Calculated properties

* W(CO)6 adsorbed on Ir(111)-(2×2)-O with 0.25 ML O in fcc hollows, adsorbed without dissociation, 0.98/nm²: r2SCAN+rVV10 (remark: at best metastable, as a reacted form is lower in r2SCAN+rVV10) d_min(O_ads···Ir_surf), nonbonded 2.85 angstrom